Ta substituting for Np in NpAl2 (Fd-3m) (1 in 8) was studied in SOGGA, where its DOS near E_F (about ±0.4 eV) equals 1.745 states/eV per atom, its DOS spin polarization near E_F equals 64.48 %, its total spin moment m_s of the cell equals 28.69 μ_B and its maximum atom-resolved spin moment equals 3.751 μ_B.

D024 TiPd3 (P63/mmc) was studied in HISS, where its DOS near E_F (about ±0.4 eV) equals 0.244 states/eV per atom.

A Ge-on-Ga substitution (12-fold site) in Ga5 Ir1 Zr1 (P4/mmm, no. 123) (substituted fraction x = 1/20) was studied in optB88-vdW, where its DOS near E_F (about ±0.4 eV) equals 0.398 states/eV per atom.

A C-on-O substitution (site 1 of 2) in O1 Zr4 (R-3, no. 148) (substituted fraction x = 1/6) was studied in LDA, where its DOS near E_F (about ±0.4 eV) equals 0.744 states/eV per atom.

Within HSE06, the neutral S vacancy in Ni1 P1 S1 (Pca2_1, no. 29) (24-atom simulation cell) is found to have a DOS near E_F (about ±0.4 eV) of 0.416 states/eV per atom.

Within LDA, Na1 Ni23 Pt8 (P4/mmm, no. 123) is found to have a DOS near E_F (about ±0.4 eV) of 1.605 states/eV per atom, a DOS spin polarization near E_F of -42.49 % and a maximum atom-resolved spin moment of 0.762 μ_B.

The neutral Te vacancy in Pt2 Se4 Te2 V1 (C2/m, no. 12) (27-atom simulation cell) was studied in optB88-vdW, where its DOS near E_F (about ±0.4 eV) equals 0.555 states/eV per atom, its DOS spin polarization near E_F equals 45.45 %, its total spin moment m_s of the cell equals 4.491 μ_B and its maximum atom-resolved spin moment equals 1.826 μ_B.

Within vdW-DF2, neutral Pt on the Ti site in Pt2 S2 Se4 Ti1 (P-3m1, no. 164) (36-atom simulation cell) (remark: doubtful: the average over energy may be far from the value at the Fermi level itself, and can even change the other way) is found to have a DOS near E_F (about ±0.4 eV) of 0.282 states/eV per atom.